Simulation summary

HSE06 gives Sr7Ni2O12 (No. 155) a calculated band gap of 0.0 eV.
HSE06 predicts that LiSrYF6 (No. 143) has a calculated band gap of 10.0 eV.
HSE06 gives Cs2Te (P63/mmc) a calculated band gap of 2.6 eV. Experimentally, Cs2Te (Pnma) has a band gap of 3.3 eV.
GW (G0W0@r²SCAN) predicts that Os2SbAsTe2 (No. 2) (start: r²SCAN) has a calculated band gap of 1.3 eV.
PBE gives Cs4Pd2Sn9 (No. 75) a calculated band gap of 0.1 eV.
an optimally tuned hybrid with spin-orbit coupling predicts that KTlS (No. 11) has a calculated band gap of 2.5 eV.
rev-vdW-DF2 predicts that SnS (No. 129) has a calculated band gap of 0.3 eV. Experimentally, SnS (Pnma) has a band gap of 1.06 eV (single crystal, 300 K, indirect, XPS and IPES).
HSE06 predicts that CuGaBr4 (No. 112) has a calculated band gap of 3.4 eV.
r2SCAN predicts that FeGa2 (Fmmm) has a calculated band gap of 0.0 eV.
r²SCAN+U gives KNa2FeF6 (No. 12) a calculated band gap of 2.6 eV.
r²SCANh predicts that Cs2NbOBr5 (I4mm) has a calculated band gap of 2.4 eV.
HSE06 gives Pd2SeI2 (No. 141) a calculated band gap of 1.5 eV.